Calculated properties

PW6B95-D3(BJ)//ωB97X-D3(BJ) run on the gas-phase ligand exchange Rh(EtCp)(cod) + AlCl3 → Rh(cod)Cl + Al(EtCp)Cl2, cod: 1,5-cyclooctadiene (remark: not checked against measurements) finished: ΔH_rxn at 298 K = 113.7 kJ mol⁻¹
PBEsol on HSE06 geometries run on 4H-SiC [P63mc], Cl on C's site next to vanadium (V, which isn't a vacancy) on Si's site, 4H polytype, charge +3, spin 1/2, on the quasi-cubic site of C and the quasi-cubic site of Si, about Cs symmetry, nucleus: C with 3 Si at 1.87 to 1.92 Å and 1 V at 1.88 Å, 1.88 Å from the atom with the most spin finished: A_iso(¹³C) = -11.5 MHz, b(¹³C) (where A∥ = a + 2b) = -1.43 MHz, atomic spin population (Voronoi partitioning) = -0.026 electrons
LAK on r²SCAN geometries run on amorphous mixed oxide of indium, gallium and zinc in the atomic proportions 5:1:6, O atom (bonded to 2 In and 2 Zn at 2.08 to 2.16 Å), no defects, quench #7 (remark: such values missed their lab check; a learned potential made the glass) finished: C_Q(¹⁷O) = 2.52 MHz
HSE06 (partly with r²SCAN force constants) + T-matrix and Boltzmann transport run on bixbyite indium sesquioxide [Ia-3, #206], Sc substituting for In (Sc_In), indium site of C2 point symmetry, charge q = +2, scattering from mobile carriers omitted, [defect] = 1 × 10²⁶ m⁻³ (remark: the same calculation in r2SCAN missed its lab check on dopants that give free carriers; the defect's scattering is probably a little low) finished: 300 K lattice thermal conductivity with phonon MFPs boundary-limited to 20 nm = 3.39 W/(m·K), 300 K lattice thermal conductivity with phonon MFPs boundary-limited to 100 nm = 5.48 W/(m·K), 300 K lattice thermal conductivity with phonon MFPs boundary-limited to 1000 nm = 9.11 W/(m·K)
r²SCAN+rVV10 on rev-vdW-DF2 geometries run on clean Pd(111), ordered monolayer of the thiol C6H6S (R-SH → RS* + ½ H2, R = phenyl) (remark: not checked against measurements; r2SCAN+rVV10's magnetism here may be an artefact; a small difference, which magnifies errors) finished: ΔE_rxn per additional molecule for a coverage change from 3.81 to 4.36 nm⁻² (exothermic if negative) = -1.2 eV, ΔE_rxn per additional molecule for a coverage change from 4.36 to 5.09 nm⁻² (exothermic if negative) = -1.3 eV
DFT (PBEsol) run on 5-atom cobalt nucleus on the clean monoclinic ZrO2(-111) surface, lowest-energy isomer identified, without surface reaction (remark: the same calculation in r2SCAN+rVV10 missed its lab check) finished: energy per atom above the bulk-metal reference = 1.89 eV, mean adsorption energy per atom relative to free atoms (positive = exothermic) = 3.93 eV, energy to split into supported clusters of 3 and 2 atoms = 2.56 eV
ωB97M-V/SMD//B3LYP-D4 run on H3O⁺-mediated Si–O bond hydrolysis in Si(OH)2F–OSi(OH)3 (SiO2 cluster model) in aqueous solution, no extra explicit H2O, [etchant] = 1 M, associative mechanism (remark: this method missed its lab check; the change with temperature is unreliable; with so few waters the barrier may be far off) finished: largest free energy barrier at 80 °C measured from the reactants or any preceding minimum = 93.2 kJ mol⁻¹, log10 k (Eyring, per bond, k in s⁻¹, 80 °C, 1 M etchant) = -0.9, largest free energy barrier at 160 °C measured from the reactants or any preceding minimum = 103.8 kJ mol⁻¹, log10 k (Eyring, per bond, k in s⁻¹, 160 °C, 1 M etchant) = 0.4
r²SCAN ΔSCF run on amorphous mixed oxide of indium, gallium and zinc in the atomic proportions 4:1:1, O atom (neighbours Ga at 1.88 Å (which has 4 O), Ga at 1.98 Å (4 O), Zn at 2.10 Å (4 O), In at 2.18 Å (5 O); 2.41 Å from the defect) at an O vacancy holding one H (charge +1; as H on metal; the missing O was bonded to 2 In, 1 Ga and 1 Zn; nearest metals Ga at 1.6 Å, Zn at 2.1 Å, In at 2.4 Å, In at 2.5 Å and Ga at 3.2 Å) (remark: not checked against measurements; a learned potential made the glass; without the cell's charged background, about 0.2 eV higher per unit of positive charge) finished: O 1s binding energy relative to the average for oxygen in the defect-free film = 1.20 eV
harmonic transition-state theory on rev-vdW-DF2 run on MoOF4(a) → MoF4(a) + O(a) on the Mo(110) surface with a preadsorbed fluorine density of 10.7 atoms/nm², simulation cell of 1.12 nm² in the surface plane (remark: this method missed its lab check on clean surfaces' barriers; the layer has a lower arrangement that the search missed; the layer rearranges into a higher form than its reference, and a lower one may exist; the barrier may be far too high, as the top wasn't joined to the reactant; no saddle, as the path falls straight to the products; may be too fast, as any rise to the separated fragments isn't counted) finished: decadic logarithm of the reactive sticking coefficient at 300 °C in the absence of blocking by the layer = 0.0
harmonic transition-state theory on r²SCAN+rVV10//rev-vdW-DF2 run on SiH3Cl* → SiH3* + Cl* on the Si-terminated NbSi2(10-12) surface with 3.9 N(CH3)2/nm² preadsorbed, simulation cell of 1.53 nm² in the surface plane (remark: the same calculation in rev-vdW-DF2 missed its lab check on clean surfaces' barriers; the surface itself rearranges; the layer rearranges into a higher form than its reference, and a lower one may exist; only an estimate, as no saddle converged) finished: log10 of the reverse reaction rate per site in s⁻¹ at unit coverages and 300 °C = 4.9
HSE06 hybrid DFT run on GaAs (gallium(III) arsenide), Be-vacancy pair (Be_Ga–V_As), charge +1, spin 1/2, about Cs symmetry, nucleus: Be with 3 As at 2.20 to 2.21 Å, part of the defect, 4.4 Å from the atom with the most spin (remark: this charge is never the stable one) finished: isotropic hyperfine coupling constant for ⁹Be = -1.00 MHz, ⁹Be anisotropic hyperfine parameter b (A∥ = a + 2b) = -0.23 MHz, e²qQ/h (⁹Be) = 1.70 MHz, electric field gradient asymmetry parameter = 0.01, atomic spin population (Voronoi partitioning) = 0.034 electrons, s-orbital spin population in the atom's PAW sphere = 0.001 electrons
r²SCAN ΔSCF run on amorphous In-Ga-Zn oxide (In:Ga:Zn = 1:3:2), hydroxyl's O at interstitial H (charge -1; with two electrons trapped on metals) (remark: a learned potential made the glass; some sites may ionize in a larger cell; some sites include a lasting rearrangement of the glass; most sites are probably less stable than at charge +1) finished: O 1s ΔBE spread (1σ over 33 sites) = 0.48 eV
ωB97M-V/C-PCM//B3LYP-D4 run on the aqueous cleavage of the Si-O bond of Si(OSiH3)2(OH)-OH (a cluster model of SiO2) by HF, 3 further explicit waters, etchant at 1 mol/L, associative path (remark: this method missed its lab check; the change with temperature is unreliable) finished: log10 k (Eyring, per bond, k in s⁻¹, 80 °C, 1 M etchant) = 1.7
PBEsol on HSE06 geometries run on monoclinic gallia, Ca-N pair (Ca_Ga–N_O), charge +3, spin 1/2, on the O site with 3 Ga at a mean 1.91 Å and the Ga site with 6 O at a mean 2.00 Å, about C1 symmetry, nucleus: Ca with 5 O at 2.13 to 2.33 Å, part of the defect, 3.39 Å from the atom with the most spin finished: quadrupole coupling constant e²qQ/h of ⁴³Ca = -8.15 MHz, atomic spin population (Voronoi partitioning) = 0.004 electrons
r2SCAN meta-GGA run on amorphous InZnO_x (In/Zn = 1/5), O atom (bonded to 1 In and 3 Zn; 2.91 Å from the defect) at an O vacancy holding two H (charge 0; as two H on metals; the missing O was bonded to 2 In and 2 Zn; nearest metals Zn at 1.9 Å, In at 2.2 Å, In at 2.5 Å, Zn at 2.7 Å and Zn at 3.6 Å) (remark: not checked against measurements; a learned potential made the glass; with the core hole its sign may differ) finished: ΔE_B(O 1s, initial state) with respect to the pristine-film O average = 0.34 eV, initial-state ΔBE(O 1s) vs. the same atom without the defect = 0.33 eV
HSE06 hybrid DFT run on monoclinic hafnium dioxide, Lu substituting for Hf (Lu_Hf), charge 0, spin 1/2, about C1 symmetry, nucleus: Lu with 7 O at 2.14 to 2.33 Å, part of the defect, 2.25 Å from the atom with the most spin (remark: a lower, rearranged state exists) finished: atomic spin population (Voronoi partitioning) = -0.002 electrons, s-orbital spin population in the atom's PAW sphere = -0.001 electrons, atomic p spin population ρ_p (PAW sphere) = -0.001 electrons, d-projected spin magnetization within the atom's PAW sphere = -0.006 electrons, f-orbital spin population in the atom's PAW sphere = 0.004 electrons